compound  symmetry  case  functional  remark  result
perovskite SrTiO3 with 1 La for Sr and 1 Ga for Ti in 8 formula units  -  one quasi-random cell, stress-free, space group P1, pseudocubic axes a ≤ b ≤ c  r²SCAN+rVV10  not checked against measurements; functionals disagree on how polar it is; the cell is polar, so this may be a frozen ferroelectric's response; its symmetry isn't settled; omits the quantum motion that keeps real SrTiO3 non-polar; includes local shifts around the defects  P_ion (formal charges) 3.3 μC/cm²
AlH2 adsorbed on Al-terminated RuAl(100)  -  -  r²SCAN+rVV10//rev-vdW-DF2  the same calculation in rev-vdW-DF2 missed its lab check  E_form (ref. Al(s), H2(g)) -0.37 eV
hexagonal Zr5AlSb3  P63/mcm, #193  at the r2SCAN equilibrium geometry  PBEsol  -  (ρ₀λ)_a, constant mean free path 30.6 ×10⁻¹⁶ Ω m²; ρλ along the c axis at constant λ 25.6 ×10⁻¹⁶ Ω m²; ρ×λ figure of merit (constant mean free path, from the isotropic average of the conductivity tensor) 28.7 ×10⁻¹⁶ Ω m²
gas-phase ion-pair dissociation e⁻ + RuClBr2 → RuBr2⁺ + Cl⁻ + e⁻  -  -  PBE0-D3(BJ)//ωB97X-D3(BJ)  not checked against measurements; a ground state's spin is unsure  thermochemical threshold at 0 K 8.28 eV